When NdMg2Ru (Cmcm) is calculated with r2SCAN, the mass density is 5.49 g cm⁻³, the decomposition energy ΔEd (compound minus competing phases) is 42 meV per atom and the electronic density of states at the Fermi level N(EF) is 0.61 per eV per atom. We ran r2SCAN on LuHfF7 (P21) and found that its mass density is 6.04 g cm⁻³, its decomposition energy ΔEd (compound minus competing phases) is 14 meV per atom and its cohesive energy (E_coh) is 6.08 eV atom⁻¹. When Hf2MnInBi2 (P4/mmm) is calculated with r2SCAN, the mass density is 10.28 g cm⁻³, the cohesive energy (E_coh) is 3.85 eV atom⁻¹ and the electronic density of states at the Fermi level N(EF) is 0.501 per eV per atom. When CaMo6S8 (R-3) is calculated with r2SCAN, the mass density is 5.17 g cm⁻³, the decomposition energy ΔEd (compound minus competing phases) is -17 meV per atom, the cohesive energy (E_coh) is 5.00 eV atom⁻¹ and the electronic density of states at the Fermi level N(EF) is 0.68 per eV per atom. We ran r2SCAN on Pt7TeO16 (C2/m) and found that its mass density is 10.87 g cm⁻³, its decomposition energy ΔEd (compound minus competing phases) is 54 meV per atom, its cohesive energy (E_coh) is 4.24 eV atom⁻¹ and its electronic density of states at the Fermi level N(EF) is 0.21 per eV per atom. When LaThRu4 (P-3m1) is calculated with PBE, the mass density is 11.32 g cm⁻³, the cohesive energy (E_coh) is 6.47 eV atom⁻¹ and the electronic density of states at the Fermi level N(EF) is 1.08 per eV per atom. We ran r2SCAN on Cs2CdSnO4 (I-4) and found that its mass density is 5.50 g cm⁻³, its decomposition energy ΔEd (compound minus competing phases) is 49 meV per atom and its cohesive energy (E_coh) is 3.71 eV atom⁻¹. We ran r2SCAN on TaSbO5 (P-1) and found that its mass density is 7.69 g cm⁻³, its decomposition energy ΔEd (compound minus competing phases) is -25 meV per atom and its cohesive energy (E_coh) is 5.81 eV atom⁻¹.